[r2SCAN] Li5La2Y (P4/mmm, no. 123): maximum local moment m_max = 0.52 Bohr magnetons, μ0M = 0.09 T, Fermi-level spin polarization magnitude = 4 %, energy by which FM order is favored over the best competing order = 2.3 meV per magnetic atom
[r2SCAN] AgMgF5 (C2/c): maximum local moment m_max = 0.93 Bohr magnetons, μ0M = 0.00 T, energy by which FM order is favored over the best competing order = -73 meV per magnetic atom
[r2SCAN] YHfSb (I4/mmm, no. 139) (remark: the magnetic order is undecided): maximum local moment m_max = 0.06 Bohr magnetons, μ0M = 0.04 T, Fermi-level spin polarization magnitude = 23 %, energy by which FM order is favored over the best competing order = 1 meV per magnetic atom
[r2SCAN] KPtAg (P4/mmm, no. 123) (remark: the magnetic order is undecided): maximum local moment m_max = 0.25 Bohr magnetons, μ0M = 0.04 T, Fermi-level spin polarization magnitude = 82 %, energy by which FM order is favored over the best competing order = 1 meV per magnetic atom
[r2SCAN] CsCo2P2 (I4/mmm) (remark: the magnetic order is undecided): maximum local moment m_max = 0.30 Bohr magnetons, μ0M = 0.00 T, Fermi-level spin polarization magnitude = 0.0 %, energy by which FM order is favored over the best competing order = -0.8 meV per magnetic atom
[r2SCAN+rVV10] Lu2Mg2Ir (I4/mmm, no. 139) (remark: the magnetic order is undecided): maximum local moment m_max = 0.30 Bohr magnetons, μ0M = 0.03 T, Fermi-level spin polarization magnitude = 11 %
[r2SCAN] Pa3Tc3Ga8 (Immm, no. 71) (remark: the magnetic order is undecided): maximum local moment m_max = 0.75 Bohr magnetons, μ0M = 0.04 T, Fermi-level spin polarization magnitude = 8 %, energy by which FM order is favored over the best competing order = 1 meV per magnetic atom
[r2SCAN] Li2MgSb (F-43m, no. 216) (remark: the magnetic order is undecided): maximum local moment m_max = 0.18 Bohr magnetons, μ0M = 0.11 T, Fermi-level spin polarization magnitude = 30 %, energy by which FM order is favored over the best competing order = 14 meV per magnetic atom
[r2SCAN+rVV10] SrLaCrS4 (I4mm): maximum local moment m_max = 2.56 Bohr magnetons, μ0M = 0.00 T, energy by which FM order is favored over the best competing order = -49 meV per magnetic atom
[r2SCAN] YZrSb (I4/mmm, no. 139): maximum local moment m_max = 0.10 Bohr magnetons, μ0M = 0.06 T, Fermi-level spin polarization magnitude = 26 %, energy by which FM order is favored over the best competing order = 1 meV per magnetic atom
[r2SCAN] Cr3Ti2CN4 (R-3m, no. 166) (remark: the magnetic order is undecided): maximum local moment m_max = 2.36 Bohr magnetons, μ0M = 0.00 T, Fermi-level spin polarization magnitude = 0.0 %, energy by which FM order is favored over the best competing order = -152 meV per magnetic atom
[r2SCAN] Sc3Zr3OsBi2 (P-62m, no. 189) (remark: the magnetic order is undecided): maximum local moment m_max = 0.15 Bohr magnetons, μ0M = 0.08 T, Fermi-level spin polarization magnitude = 3 %, energy by which FM order is favored over the best competing order = 2 meV per magnetic atom